Computed values

At the PW6B95-D3(BJ)//ωB97X-D3(BJ) level, the reaction of Al(C2H5)2Cl with HCl to form Al(C2H5)Cl2 and C2H6 in the gas phase (remark: the same calculation in ωB97M-V missed its lab check on activation energies) shows a singlet TS enthalpy relative to isolated reactants (T = 298 K) of -2.0 kJ mol⁻¹.
At the PW6B95-D3(BJ)//ωB97X-D3(BJ) level, the gas-phase protolysis Ti(CH3CH(CH3)O)4 + N2H4 → Ti(CH3CH(CH3)O)3(NH2NH) + CH3CH(CH3)OH (remark: the same calculation in ωB97M-V missed its lab check on activation energies; the saddle lies below the separated products) shows a singlet TS enthalpy relative to isolated reactants (T = 298 K) of 35.9 kJ mol⁻¹.
According to CCSD(T)//ωB97X-D3(BJ), the reaction of MoO2Cl2 with PH3 to form MoO2(PH2)Cl and HCl in the gas phase (remark: the same calculation in ωB97M-V missed its lab check on activation energies; its basis overbinds saddles with such heavy atoms, so the barrier is probably too low) has a singlet TS enthalpy relative to isolated reactants (T = 298 K) of 118.1 kJ mol⁻¹.
At the PBE0-D3(BJ)//ωB97X-D3(BJ) level, the gas-phase oxidative addition of H2O to Ir(Me-amd)(CO) to give IrH(Me-amd)(OH)(CO) (Me-amd: N,N'-dimethylacetamidinate) (remark: the same calculation in ωB97M-V missed its lab check on activation energies) shows a singlet TS enthalpy relative to isolated reactants (T = 298 K) of -43.5 kJ mol⁻¹.
At the r2SCAN-D4//ωB97X-D3(BJ) level, the gas-phase reaction between SiCl4 and SiHCl yielding the insertion product SiHCl2SiCl3 (remark: the same calculation in ωB97M-V missed its lab check on activation energies) shows a singlet TS enthalpy relative to isolated reactants (T = 298 K) of -2.5 kJ mol⁻¹.
According to PW6B95-D3(BJ)//ωB97X-D3(BJ), the gas-phase protolysis WH2Cp2 + CH3SH → WH(CH3S)Cp2 + H2 (remark: the same calculation in ωB97M-V missed its lab check on activation energies) has a singlet TS enthalpy relative to isolated reactants (T = 298 K) of 191.9 kJ mol⁻¹.
According to ωB97M-V//ωB97X-D3(BJ) (ωB97X-V for some structures), the gas-phase reaction WCl5 + cyclo[OSiH2OSiH2OSiH2OSiH2] → W(OSiH2OSiH2OSiH2OSiH2Cl)Cl4 (second reactant: a molecular model of a siloxane ring of four Si; surface modeled: silica) (remark: not checked against measurements; strong spin-orbit coupling is left out) has an enthalpy barrier at 298 K with respect to the free reactants on the doublet potential energy surface of 18.9 kJ mol⁻¹.
At the ωB97M-V//ωB97X-D3(BJ) level, the gas-phase protolysis SiHCl(CH3)2 + H2 → SiH2ClCH3 + CH4 (remark: this method missed its lab check on activation energies) shows a singlet TS enthalpy relative to isolated reactants (T = 298 K) of 280.3 kJ mol⁻¹.
At the CCSD(T)//ωB97X-D3(BJ) level, the gas-phase reaction MoOF4 + CH3CH(CH3)OH → MoO(CH3CH(CH3)O)F3 + HF (remark: the same calculation in ωB97M-V missed its lab check on activation energies; its basis overbinds saddles with such heavy atoms, so the barrier is probably too low) shows a singlet TS enthalpy relative to isolated reactants (T = 298 K) of -10.6 kJ mol⁻¹.
At the PBE0-D3(BJ)//ωB97X-D3(BJ) level, the gas-phase protolysis WCl4F2 + HF → WCl3F3 + HCl (remark: the same calculation in ωB97M-V missed its lab check on activation energies) shows a singlet TS enthalpy relative to isolated reactants (T = 298 K) of 65.6 kJ mol⁻¹.
At the PW6B95-D3(BJ)//ωB97X-D3(BJ) level, the addition OsO4(g) + GeH4(g) → OsO2(GeH3O)(OH)(g) (remark: not checked against measurements) shows a singlet TS enthalpy relative to isolated reactants (T = 298 K) of 56.4 kJ mol⁻¹.
According to r2SCAN-D4//ωB97X-D3(BJ), the gas-phase protolysis Pt(MeCp)(CH3)3 + HBr → Pt(CH3)3Br + MeCpH (MeCpH: 1-methylcyclopentadiene) (remark: the same calculation in ωB97M-V missed its lab check on activation energies) has a singlet TS enthalpy relative to isolated reactants (T = 298 K) of 45.7 kJ mol⁻¹.
According to r2SCAN-D4//ωB97X-D3(BJ), the gas-phase oxidative addition Ru(PF3)4 + CH4 → RuH(CH3)(PF3)4 (remark: the same calculation in ωB97M-V missed its lab check on activation energies) has a singlet TS enthalpy relative to isolated reactants (T = 298 K) of 12.2 kJ mol⁻¹.
According to r2SCAN-D4//ωB97X-D3(BJ), the gas-phase abstraction AlH(CH3)2 + CF3 → AlH(CH2)(CH3) + CHF3 (remark: the same calculation in ωB97M-V missed its lab check on activation energies) has an enthalpy barrier at 298 K with respect to the free reactants on the doublet potential energy surface of 14.5 kJ mol⁻¹.
According to CCSD(T)//ωB97X-D3(BJ), the reaction of PtCl2(CO)2 with H2O2 to form Pt(OOH)Cl(CO)2 and HCl in the gas phase (remark: the same calculation in ωB97M-V missed its lab check on activation energies; its basis overbinds saddles with such heavy atoms, so the barrier is probably too low) has a singlet TS enthalpy relative to isolated reactants (T = 298 K) of 65.2 kJ mol⁻¹.
At the PW6B95-D3(BJ)//ωB97X-D3(BJ) level, the reaction of NbF5 with CH3CH2OH to form Nb(CH3CH2O)F4 and HF in the gas phase (remark: the same calculation in ωB97M-V missed its lab check on activation energies; the saddle lies below the separated products) shows a singlet TS enthalpy relative to isolated reactants (T = 298 K) of -4.7 kJ mol⁻¹.